a Σ5(310) grain boundary in Mo with S for its tight atom / r2SCAN / excess volume: 0.800 Å / specific resistance: 1.336 fΩ m²
silicon contacted by amorphous Ti<sub>0.50</sub>Si<sub>0.50</sub> (sample 3) with P in place of Si at site 1 of plane 4 (4 neighboring Si atoms) / r2SCAN / volume added by the dopant: 2.66 Å³ / energy left once the dopant is taken out: 0.0016 eV / volume change left once the dopant is taken out, in size: 0.014 Å³
oxygen on a monolayer of Fe on Tc on Fe(110) at +3% strain / r2SCAN (VASP, free layers: 2, k points: 12, layers: 4) / O adsorption energy at 1/4 ML: -3.69 eV / upright O vibration at 1/4 ML: 484 cm⁻¹
H hopping along O-Si⁴⁺-O at a Si(001)/SiO2 interface, model B (around 12: Si-O-Si 138° and 133°) / HSE06 (VASP, on relaxed structures, arrangements: 3) / energy change in the hop: -0.270 eV